Calculated properties

formula	symmetry	case	method	remark	result
ordered Mg0.75Cd0.25O	Pm-3m, No. 221	-0.5% (111) biaxial strain	MACE-MPA-0+D3(BJ) (machine-learned potential)	-	strain energy per atom 0.513 meV per atom; mean in-plane stress (negative in compression) -1.578 GPa
Al1 In1 Mg1 O4	R3m, No. 160	-1% strain applied along the [1-100] axis	DFT-r2SCAN	-	strain energy per atom 0.638 meV per atom; uniaxial stress (+ tensile, − compressive) -1.824 GPa
Ge1 N4 Si1 Sn1	Pm, No. 6	+2% (001) biaxial strain	PET-OMAD-S (machine-learned potential)	-	strain energy per atom 8.516 meV per atom; mean in-plane stress (negative in compression) 5.200 GPa
K3NaCr2O8	P-3m1	-2% uniaxial strain along [0001]	DFT-PBE	-	strain energy per atom 1.510 meV per atom; uniaxial stress (+ tensile, − compressive) -1.350 GPa
ordered CoGe0.25Si0.75	R3, No. 146	+3% equibiaxial strain in (10-10), other strain components zero	PET-OMat-S+D3(BJ) (machine-learned potential)	-	strain energy per atom 28.65 meV per atom; mean in-plane stress (negative in compression) 12.91 GPa
O5 Ti1 W1	Cc, No. 9	+2.4% equibiaxial strain in (100), other strain components zero	PET-MAD-S 1.6 (machine-learned potential)	-	strain energy per atom 4.589 meV per atom; mean in-plane stress (negative in compression) 2.284 GPa
Pt1 Si1 Ti1	Pnma, No. 62	-1.5% (001) biaxial strain	DFT-PBEsol	-	strain energy per atom 7.139 meV per atom; mean in-plane stress (negative in compression) -5.450 GPa
antiperovskite Sr3SnO	Pm-3m, No. 221	-1% strain applied along the [110] axis	PET-MAD-S 1.6 (machine-learned potential)	-	strain energy per atom 0.768 meV per atom; uniaxial stress (+ tensile, − compressive) -0.913 GPa
C2 Hf1 Si1	P63mc, No. 186	+1.5% strain applied along the [11-20] axis	CHGNet 0.3.0 (machine-learned potential)	-	strain energy per atom 1.253 meV per atom; uniaxial stress (+ tensile, − compressive) 2.149 GPa
ruthenia	P42/mnm, No. 136	+2.4% (001) biaxial strain	MACE-MPA-0 (machine-learned potential)	-	strain energy per atom 8.502 meV per atom; mean in-plane stress (negative in compression) 5.137 GPa
stannic fluoride	I4/mmm, No. 139	-0.8% (001) biaxial strain	PET-OMAD-S+D3(BJ) (machine-learned potential)	-	strain energy per atom 1.524 meV per atom; mean in-plane stress (negative in compression) -2.380 GPa
beta-cristobalite silicon(IV) oxide	Fd-3m, No. 227	-0.5% (111) biaxial strain	DFT-PBEsol	-	strain energy per atom 0.777 meV per atom; mean in-plane stress (negative in compression) -1.413 GPa
cubic strontium titanium trioxide	Pm-3m, No. 221	+2% (001) biaxial strain	DFT-r2SCAN	-	strain energy per atom 10.67 meV per atom; mean in-plane stress (negative in compression) 7.169 GPa
O6 Si2 Sn1	C2, No. 5	+0.75% (001) biaxial strain	PET-OMAD-S (machine-learned potential)	-	strain energy per atom 0.257 meV per atom; mean in-plane stress (negative in compression) 0.389 GPa
wurtzite aluminium nitride	P63mc, No. 186	+0.8% (10-10) biaxial strain	PET-MAD-S 1.6+D3(BJ) (machine-learned potential)	-	strain energy per atom 1.689 meV per atom; mean in-plane stress (negative in compression) 3.230 GPa
ordered Sn0.3Si0.2Ge0.5	R3m, No. 160	-0.8% strain applied along the [0001] axis	MACE-MPA-0 (machine-learned potential)	-	strain energy per atom 0.453 meV per atom; uniaxial stress (+ tensile, − compressive) -0.700 GPa
Ge1 Si1 Sn1	Cm, No. 8	+2.4% (100) biaxial strain	PET-OMat-S (machine-learned potential)	-	strain energy per atom 9.382 meV per atom; mean in-plane stress (negative in compression) 2.338 GPa
ordered Sn0.5Ge0.5O	P4/nmm, No. 129	+1.5% equibiaxial strain in (001), other strain components zero	DFT (LDA)	-	strain energy per atom 4.741 meV per atom; mean in-plane stress (negative in compression) 3.259 GPa
Al4SbPAs2	Pm	+0.75% uniaxial strain along [001]	GFN1-xTB (tight binding)	-	strain energy per atom 0.278 meV per atom; uniaxial stress (+ tensile, − compressive) 0.516 GPa
LaPt5	P6/mmm	+5.4% shear strain between [1-100] and [11-20]	DFT-r2SCAN	-	strain energy per atom 11.28 meV per atom; shear stress 3.591 GPa
caesium hexachlorogermanate	Fm-3m, No. 225	-0.75% (001) biaxial strain	DFT-PBE	-	strain energy per atom 0.223 meV per atom; mean in-plane stress (negative in compression) -0.141 GPa
Ge1 O8 Si1 Sn2	Cmmm, No. 65	+0.75% strain applied along the [010] axis	SevenNet-l3i5+D3(BJ) (machine-learned potential)	-	strain energy per atom 0.752 meV per atom; uniaxial stress (+ tensile, − compressive) 3.038 GPa
SiGe	P21/m	-2.4% biaxial strain in the (001) plane	DFT-PBE	-	strain energy per atom 14.40 meV per atom; mean in-plane stress (negative in compression) -4.439 GPa
Al1 B1 N1 P1	P3m1, No. 156	-2% (0001) biaxial strain	DFT (LDA)	-	strain energy per atom 13.11 meV per atom; mean in-plane stress (negative in compression) -9.758 GPa
Bi1 Ge1 Sb1 Te4	R3m, No. 160	+2% (0001) biaxial strain	MACE-MPA-0 (machine-learned potential)	-	strain energy per atom 3.108 meV per atom; mean in-plane stress (negative in compression) 0.759 GPa
ordered TiGe0.25Si1.75	C2, No. 5	-3.6% strain applied along the [010] axis	PET-MAD-S 1.6 (machine-learned potential)	-	strain energy per atom 15.79 meV per atom; uniaxial stress (+ tensile, − compressive) -10.57 GPa
strontium bismuth tantalum oxide	I4/mmm, No. 139	-3% (001) biaxial strain	DFT-r2SCAN	doubtful: two programs disagree under PBEsol	strain energy per atom 29.31 meV per atom
Cl1 Cr1 P1	-	sheet, +3% in-plane uniaxial strain perpendicular to the shortest lattice vector, other dimensions fixed	CHGNet 0.3.0 (machine-learned potential)	-	strain energy per atom 2.333 meV per atom; uniaxial stress (tension positive) 0.682 N/m
W3MoS4Se4	Pmm2	-2% biaxial strain in the (010) plane	PBE+D3(BJ)	-	strain energy per atom 13.04 meV per atom; mean in-plane stress (negative in compression) -5.705 GPa
PZT 60/40	R3m, No. 160	-2.4% (0001) biaxial strain	MACE-MPA-0 (machine-learned potential)	-	strain energy per atom 13.76 meV per atom; mean in-plane stress (negative in compression) -6.507 GPa
kochkarite (PbBi4Te7)	-	+1.5% (0001) biaxial strain	PET-OMAD-S+D3(BJ) (machine-learned potential)	-	strain energy per atom 1.675 meV per atom; mean in-plane stress (negative in compression) 0.570 GPa
Cd2 Hg2 S1 Se1 Te2	Pmm2, No. 25	-1.5% (010) biaxial strain	Stillinger-Weber (force field)	-	strain energy per atom 3.184 meV per atom; mean in-plane stress (negative in compression) -1.138 GPa